Cl diffusion along the Σ7(321)[-111] STGB in fcc Cu by r2SCAN (remark: this method missed its lab check) → energy of the substitutional Cl above the most stable state of Cl there 0.03 eV, energy of the pair of substitutional Cl and a vacancy on Cu sites above the most stable state of Cl there 0.00 eV, energy of the Cl interstitial or interstitialcy above the most stable state of Cl there 0.45 eV